{"compound": "Zr8C4O", "space_group": "P-4m2", "system": "neutral C vacancy (V_C) (site 1 of 3), 26-atom supercell", "method": "HSE12s", "density of electronic states g(E) within roughly 0.4 eV on either side of the Fermi level [states/eV per atom]": 0.423}
{"compound": "Hf2Ti2SSe7", "space_group": "P3m1", "system": "Sc substituting for Ti (site 2 of 2), 12.5% Sc", "method": "rVV10", "remark": "doubtful: the average over energy may be far from the value at the Fermi level itself, and can even change the other way", "density of electronic states g(E) within roughly 0.4 eV on either side of the Fermi level [states/eV per atom]": 0.224}
{"compound": "ThCr2Si2-type SrCo2Si2", "system": "neutral Si vacancy (V_Si), 25-atom supercell", "method": "HSE12s", "density of electronic states g(E) within roughly 0.4 eV on either side of the Fermi level [states/eV per atom]": 0.319}
{"compound": "HfNb11Mn8Ru4", "space_group": "I4/mmm", "method": "BEEF-vdW", "density of electronic states g(E) within roughly 0.4 eV on either side of the Fermi level [states/eV per atom]": 0.743}
{"compound": "VMn2Al5", "space_group": "I4/mmm", "system": "Re incorporated on the Mn sublattice (Re_Mn), on 1 of 8 sublattice sites", "method": "LDA", "density of electronic states g(E) within roughly 0.4 eV on either side of the Fermi level [states/eV per atom]": 0.607, "near-EF spin polarization [%]": -19.29, "total spin moment ms of the cell [μB]": 14.97, "maximum local spin moment [μB]": 2.081}
{"compound": "Co2Cu2Al", "space_group": "R-3m", "method": "vdW-DF2", "remark": "doubtful: a missing or small moment may come from starting with too little spin, or none", "density of electronic states g(E) within roughly 0.4 eV on either side of the Fermi level [states/eV per atom]": 0.927}
{"compound": "TaSn2SSe5", "space_group": "Cm", "method": "rVV10", "density of electronic states g(E) within roughly 0.4 eV on either side of the Fermi level [states/eV per atom]": 0.277}
{"compound": "PdAu2Sn2", "space_group": "C2/c", "system": "neutral Au vacancy (V_Au), 30-atom supercell", "method": "GGA-PBEsol", "density of electronic states g(E) within roughly 0.4 eV on either side of the Fermi level [states/eV per atom]": 0.370}
{"compound": "Fe2O3", "space_group": "R-3c", "method": "r²SCAN", "remark": "doubtful", "density of electronic states g(E) within roughly 0.4 eV on either side of the Fermi level [states/eV per atom]": 0.284, "near-EF spin polarization [%]": -97.53}
{"compound": "CaLa2Bi9", "space_group": "P4/mmm", "system": "neutral Bi vacancy (V_Bi) (site 1 of 4), 24-atom supercell", "method": "GGA-PBEsol", "density of electronic states g(E) within roughly 0.4 eV on either side of the Fermi level [states/eV per atom]": 0.577}
{"compound": "Ag4Al3", "space_group": "R3", "system": "neutral Al-on-Ag antisite (Al_Ag) (site 1 of 2), 28-atom supercell", "method": "r2SCAN+rVV10", "density of electronic states g(E) within roughly 0.4 eV on either side of the Fermi level [states/eV per atom]": 0.309}
{"compound": "Y6Se2S3", "space_group": "P-1", "method": "r²SCAN", "density of electronic states g(E) within roughly 0.4 eV on either side of the Fermi level [states/eV per atom]": 0.573}